First-principles data

Within r2SCAN+rVV10, Br6GeLi2Sn (#146) is found to have a zz component of the Sn electric-field-gradient tensor in its principal axis system of -7.99 ×10²¹ V/m², an electric field gradient asymmetry η at the tin nucleus of 0.00, a zz component of the Ge electric-field-gradient tensor in its principal axis system of -4.40 ×10²¹ V/m², an electric field gradient asymmetry η at the germanium nucleus of 0.00, a size of the Ge NMR quadrupolar coupling CQ of 20.9 MHz and a highest nuclear quadrupole resonance frequency of germanium of 3.48 MHz. Mg3P2Rh2 (#57) was studied in r2SCAN meta-GGA, where its zz component of the Rh electric-field-gradient tensor in its principal axis system equals 8.32 ×10²¹ V/m² and its electric field gradient asymmetry η at the rhodium nucleus equals 0.80. Within r2SCAN+U, Cu2MnO24P6Ti3 (#1) is found to have a zz component of the Mn electric-field-gradient tensor in its principal axis system of -7.82 ×10²¹ V/m², an electric field gradient asymmetry η at the manganese nucleus of 0.51, a size of the Mn NMR quadrupolar coupling CQ of 62.4 MHz and a highest nuclear quadrupole resonance frequency of manganese of 17.9 MHz. AgBiF2S (#63) was studied in r2SCAN meta-GGA, where its zz component of the S electric-field-gradient tensor in its principal axis system equals -3.52 ×10²¹ V/m², its electric field gradient asymmetry η at the sulfur nucleus equals 0.89, its size of the S NMR quadrupolar coupling CQ equals 5.90 MHz, its highest nuclear quadrupole resonance frequency of sulfur equals 3.31 MHz, its zz component of the F electric-field-gradient tensor in its principal axis system equals 4.38 ×10²¹ V/m² and its electric field gradient asymmetry η at the fluorine nucleus equals 0.72.